DFT results

[PBEsol on HSE06 geometries] sapphire (aluminium oxide), Hf substitutional on Al neighboring a F substitutional on O, q = -1, S = 1/2, approximately C1 symmetry: net spin on all the Al atoms = 0.22 electrons, net spin on all the F atoms = 0.07 electrons, net spin on all the Hf atoms = 0.47 electrons, net spin on all the O atoms = 0.24 electrons
[r2SCAN on HSE06 geometries] wurtzite aluminum nitride, O substitutional on N neighboring a Hf substitutional on Al, q = -1, S = 1/2, approximate Cs symmetry: net spin on all the Al atoms = 0.31 electrons, net spin on all the Hf atoms = 0.40 electrons, net spin on all the N atoms = 0.27 electrons, net spin on all the O atoms = 0.02 electrons